DFT-r2SCAN run on CaScAu4Zn2 [R-3m] finished: unscreened free-carrier plasma energy ħω_p = 5.58 eV, minimum unscreened plasma energy over polarizations = 3.82 eV, position of the lowest plasmon resonance = 11.63 eV, Q_LSP (−ε′/ε″) at 633 nm = 0.84, solar absorptance α_s (opaque) = 28 %, daylight transmittance of a 10 nm film = 36 %